We ran transition-state theory on optB88-vdW//r2SCAN+rVV10 (no better than guessing on published processes) on the initial uptake of MoCl5 after the inhibitor 3-hexyne (100 Pa; a full layer wherever it stays) on pristine Mo(110) compared to a-SiO2 with a surface OH density of 4.1 per nm² (precursor gas at 10 Pa) (remark: r2SCAN+rVV10 missed its lab check on sticking probabilities; first steps on ideal surfaces, not a film's selectivity; one patch of a glass that a learned potential made; the limits are for a further step that takes 1 s or no time; the slab has a lower form; this approach missed its lab check on selectivity; uptake on Mo(110) is rough; uptake on SiO2 may be too low) and found that its lower limit of log10 r_uptake(Mo(110)) − log10 r_uptake(SiO2) at 400 °C is -4.2, its lower limit of log10 r_uptake(Mo(110)) − log10 r_uptake(SiO2) at 550 °C is -6.1, its log10(uptake rate on Mo(110) / uptake rate on SiO2) at 400 °C, upper limit is 0.3 and its log10(uptake rate on Mo(110) / uptake rate on SiO2) at 550 °C, upper limit is 0.6.